Computed values

the reaction Ru(tmm)(CO)3* → Ru(tmm)(CO)2* + CO* on Ru(10-15) precovered with 8.9 CO per nm², 1.69 nm² cell, tmm: trimethylenemethane by RPBE//rev-vdW-DF2 (remark: the clean surface's value is doubtful) → TS energy shift, covered minus clean surface, gas-referenced 3.74 eV
dissociation of adsorbed Ir(acac)(CO)₂ into adsorbed Ir(acac)(CO) and CO on Ir(111) holding 11.2 Al adatoms per nm², 1.61 nm² cell, acac: acetylacetonate by rev-vdW-DF2 (remark: this method missed its lab check on clean surfaces' barriers; the surface itself rearranges; the search may have missed a lower arrangement of the layer; a lower path, on which other bonds change too, may exist; DFT didn't follow the whole path; it binds differently on the clean surface) → TS energy shift, covered minus clean surface, gas-referenced -0.65 eV
the reaction Rh(cod)(Cp)* + O* → Rh(Cp)* + cyclo[CH(O)CH2CH2CHCHCH2CH2CH]* on Rh(111) precovered with 5.1 O per nm², 1.57 nm² cell, cod: 1,5-cyclooctadiene by r²SCAN+rVV10//rev-vdW-DF2 (remark: the same calculation in rev-vdW-DF2 missed its lab check on clean surfaces' barriers; the barrier may be too high, as the path starts above the reactants' lowest state; the clean surface's value is doubtful; only an estimate, as no saddle converged; the slab's lower magnetic state isn't used; the clean surface's cell may differ in width) → TS energy shift, covered minus clean surface, gas-referenced 2.64 eV
surface reaction MoOF₄_ads → MoOF₃_ads + F_ads on Mo(110) with 14.3 × 10¹⁴ cm⁻² of preadsorbed Zn, periodic surface cell of 1.12 square nanometres by optB88-vdW//rev-vdW-DF2 (remark: the same calculation in rev-vdW-DF2 missed its lab check on clean surfaces' barriers; DFT didn't follow the whole path; it binds differently on the clean surface) → TS energy shift, covered minus clean surface, gas-referenced 2.81 eV